HSE06 predicts that copper substituting for niobium (CuNb) in Nb3S4 [P63/m] (1/12 substitution) has a N(E) within ~0.4 eV of E_F of 0.255 states/eV per atom.

PET-OMat-S (machine-learned potential) gives the (100) surface of KMnCl3 [P4/mbm] (10.3 Å film) (remark: not the ground state) a specific surface energy of 0.1 J/m^2.

LDA predicts that Sr2TiSnO6 [Fm-3m] (remark: doubtful: it includes the strain energy of another functional's geometry) has an E_f of -3.0 eV per atom.

HSE06 gives the (1 1 0) Pt5Ni4Cu surface [P4/mmm] (7.6 Å slab) a N(E) within ~0.2 eV of E_F of 0.300 states/eV per atom, a spin polarisation near the Fermi level of -37.90 % and a largest atomic spin magnetic moment of 1.428 Bohr magnetons.

PBEsol predicts that a (110)-oriented film of Mg3Zn2In (film thickness ~9 Å, plane indexed on the ordered lattice, Li replacing the outermost Mg atoms) has a work function Φ of 3.7 eV.

r2SCAN gives the (010) surface of PbSnS2 [Pmmn] (8.8 Å film) an electron affinity (EA) of 3.5 eV.

r2SCAN gives the (0 0 1) SrZnF4 surface [I41/a] (5.8 Å slab) an electron affinity (EA) of 2.5 eV.

HSE06 gives the (0 0 1) Ir2O2F3 surface [C2/c] (10.8 Å slab) (remark: doubtful: it includes the strain energy of another functional's geometry) a specific surface energy of 1.6 J/m^2.

PBEsol predicts that manganese substituting for tungsten (MnW) in hexagonal tungstia [P6/mmm] (doped with 11.1% manganese) (remark: doubtful: the moment doesn't fit the electron count, so bands are partly filled on this k-mesh) has a net μ_spin per cell of 2.78 Bohr magnetons and a largest atomic spin magnetic moment of 1.571 Bohr magnetons.

PBEsol gives gold substituting for platinum (AuPt) in TiIrPt2 [P4/mmm] (1/16 substitution) a substitution energy E_sub of 1.0 eV.

AM05 predicts that the (100) surface of Ti2PdNi2 [P4/mbm] (6.7 Å film) (remark: doubtful: it includes the strain energy of another functional's geometry) has a specific surface energy of 2.6 J/m^2.

SCAN+rVV10 gives a neutral vacant magnesium site (VMg) (site 2 of 2) in MgZn2O3 [Pm] (supercell of 24 atoms) a net μ_spin per cell of 2 Bohr magnetons and a largest atomic spin magnetic moment of 0.414 Bohr magnetons.

r2SCAN gives antimony substituting for selenium (SbSe) in ordered GeSe0.25Te0.75 [Pm] (1/4 substitution) a substitution energy E_sub of 0.9 eV.

r2SCAN predicts that HfZr2Ag [P4/mmm] has an average volume per atom of 21 A^3/atom.

PET-OMat-S (machine-learned potential) gives aluminum substituting for tin (AlSn) in CrRu2Sn [R-3m] (1/8 substitution) a substitution energy E_sub of -1.0 eV.

r2SCAN gives S substituting for Se in CdInGaSe2Te2 [C2] (1 in 10) a lattice parameter along the a axis of 8.555 Å, a length of lattice vector b of 11.43 Å, a c lattice constant of 6.147 Å, a ⟨d_NN⟩ (dopant site, 3-fold coordination) of 2.468 Å and a volume change per atom of -0.573 %.